r2SCAN predicts that CaO2Sr (P-3m1, No. 164) (ordering with P-3m1 symmetry, 38% of pairs unlike) has an energy relative to the P-3m1 order with 25% unlike pairs of -0.464 meV/atom.